Calculated properties

compound  system  functional  remark  result
α-cristobalite SiO$_2$(101) with 4.9 × 10¹⁴ NH$_2$ cm⁻²  etch step (*O)3Si(NH2) + HF(g) + HF(g) → (*O)2SiF(NH2) + *OH + HF(g) (HF breaking the Si-O back bond, with a second HF as the proton's relay), periodic slab with a lateral area of 1.63 nm²  transition-state theory on r²SCAN+rVV10  this method missed its lab check on barriers; a higher saddle may lie on the way; the products lie above the transition state; the surface is metastable, as it has a lower form  log10 of the rate constant in s⁻¹ for reaction from the adsorbed state at 25 °C -12.7; log10 of the rate constant in s⁻¹ for reaction from the adsorbed state at 250 °C -2.1; log10 of the rate constant in s⁻¹ for reaction from the adsorbed state at 600 °C 3.6
bare Pt(111) surface  reaction N2H4 → NHNH2* + H* (dissociative adsorption), 1.07 nm² slab cell  transition-state theory on RPBE//r²SCAN+rVV10  r2SCAN+rVV10 missed its lab check on barriers; its electronic state is in doubt  log10 of the rate constant in s⁻¹ from the adsorbed state at 100 °C -0.8; log10 of the rate constant in s⁻¹ from the adsorbed state at 200 °C 1.8; log10 of the rate constant in s⁻¹ from the adsorbed state at 300 °C 3.6; log10 of the rate constant in s⁻¹ from the adsorbed state at 400 °C 4.8
hydroxylated wurtzite ZnO(0001) (5.6 bridging OH nm⁻²)  reaction O-H* + Ti(OiPr)4 → O-Ti(OiPr)3* + iPrOH (first ligand exchange), 1.08 nm² slab cell  transition-state theory on rev-vdW-DF2//r²SCAN+rVV10  r2SCAN+rVV10 missed its lab check on barriers; crowded by its periodic images; the polar slab has an unscreened field; the products lie above the transition state  log10 of the rate constant in s⁻¹ from the adsorbed state at 100 °C 4.0; log10 of the rate constant in s⁻¹ from the adsorbed state at 200 °C 5.9; log10 of the rate constant in s⁻¹ from the adsorbed state at 300 °C 7.0; log10 of the rate constant in s⁻¹ from the adsorbed state at 400 °C 7.9
clean RuO$_2$(110)  reaction ZnEt2 → ZnEt* + Et* (dissociative adsorption), 1.18 nm² slab cell  transition-state theory on r²SCAN+rVV10  this method missed its lab check on barriers; a lower path may exist; r2SCAN+rVV10's magnetism here may be an artefact  log10 of the rate constant in s⁻¹ from the adsorbed state at 100 °C 10.4; log10 of the rate constant in s⁻¹ from the adsorbed state at 200 °C 10.7; log10 of the rate constant in s⁻¹ from the adsorbed state at 300 °C 10.9; log10 of the rate constant in s⁻¹ from the adsorbed state at 400 °C 11.0